{"compound": "(101) surface of α-cristobalite SiO2 with a single-silanol density of 4.9 nm⁻²", "system": "etch step (*O)3Si(SH) + H2O(g) → (*O)3Si(OH) + H2S(g) (H2O replacing SH), lateral cell size: 1.63 nm²", "method": "r2SCAN+rVV10", "highest occupied level of the slab (before the step, relative to vacuum) [eV]": -7.30, "lowest unoccupied level of the slab (before the step, relative to vacuum) [eV]": -1.63, "change in the cell's outward dipole (at the transition state, from the surface before the step) [e Å]": 0.11}